Computed values

Task: estimate the HSE06 result for ordered Ge0.375Si0.625 in I-42m, tetragonal.
Answer: mean atomic volume 21.1 A^3/atom

Task: estimate the LDA result for GeSbSe3 in R-3.
Answer: formation energy per atom -0.23 eV/atom

Task: estimate the rev-vdW-DF2 result for InAl3P2As2 in Cm.
Answer: calculated minimum direct band gap 1.749 eV

Q: What does HISS give for antiperovskite Sr3SnO in Pm-3m, cubic?
A: The calculated energy gap is 0.35 eV.